[r²SCAN] Zr₂MoN₂ (space group P4/nmm): net magnetic moment μ = 0.00 μB per atom
[r²SCAN] KBa₂Nb₃O₉ (space group P-3m1): bulk modulus K = 189 GPa
[r2SCANh] CaMg₄₀Zn₇N₃₂ (space group Imm2): V/N = 12.2 Å^3/atom
[r²SCAN] Ca₂TaN₃ (space group C2/c), neutral N-site vacancy, N-rich: formation enthalpy = 3.65 eV
[HSE06] half-Heusler ScRhTe: theoretical direct band gap = 0.99 eV, theoretical band gap with SOC = 0.91 eV
[r²SCAN] K3AuSn4 (space group Pmmn): net magnetic moment μ = 0.00 μB per atom
[r²SCAN] TiSn₂O₆ (space group Cmmm): ΔEf = -2.32 eV/atom
[r²SCAN] Hf₂TlN (space group P6₃/mmc), elements: metals: lowest E_f (antisite pair) = 3.86 eV
[r2SCAN+rVV10] CuPt-ordered Ga₂AsP (space group R3m): bulk modulus K = 82 GPa
[r2SCAN+rVV10] CuCdAlTe3 (space group Cm), (010) surface: surface energy σ = 0.45 J/m2
[r²SCAN] Ag2MgSiSe3S (space group Pc), neutral S vacancy: net moment change per monovacancy (ΔM_vac) = 0.00 μ_B
[HSE06 with spin-orbit coupling where it matters, averaged at 300 K, over all directions] thortveitite-type Cd₂As₂O₇, carriers: holes: HSE06 mean hole effective mass mh* = 1.54 m₀
[r2SCAN+rVV10, from the elastic constants] Zr3TiN4 (space group R-3m): polycrystalline longitudinal sound velocity = 8.46 km s⁻¹, vt (polycrystal) = 4.92 km s⁻¹, Debye characteristic temperature from elastic data = 719 K
[r2SCAN+D4] ZnC₄N₂H₁₄Cl₄ (space group P2₁/c): ΔEf = -0.53 eV/atom
[r²SCAN] Ni3N (space group P6322): bulk modulus K = 222 GPa
[r2SCAN+U] CdZn₇Ni₈O₁₆ (space group R-3m): net magnetic moment μ = 0.00 μB per atom
[a learned potential (on structures that it relaxed and DFT didn't)] In₃VO₆ (space group Ia-3), ion: Cu, by: interstitial, directions: 1: MLIP migration barrier of interstitial Cu along the lowest-energy path = 0.341 eV
[PBEsol] Ta8W (space group I4/mmm), (110) surface: surface energy σ = 2.65 J/m2
[the study of a defect (r2SCAN, along one configuration coordinate)] Li₃PaS₄ (space group P2/c), W-for-Pa substitution: defect luminescence FWHM at 300 K = 0.41 eV, defect Huang-Rhys factor S = 16.9
[the RPA on parting layers (on PBEsol's orbitals, with r2SCAN+rVV10's spacing and relaxation)] MgGa₂H₈ (space group P-3m1): exfoliation energy in the random phase approximation = 11.2 meV/Å^2
[r²SCAN] Be₃₁FeO₃₂ (space group Fmm2) (remark: the magnetic order is undecided): net magnetic moment μ = 0.06 μB per atom
[r²SCAN] Ti₃₆F (space group P-3m1), spin polarization neglected: V/N = 17.0 Å^3/atom
[r²SCAN] C14 Ti₂Ni₃Si, (11-21) surface plane: surface energy σ = 2.52 J/m2
[HSE06] ScAlCO (space group R-3m): ΔEf = -1.84 eV/atom